NbTe4Zr (space group C2/m)
functional: r²SCAN
remark: the magnetic order is undecided
magnetic moment per atom: 0.00 μB/atom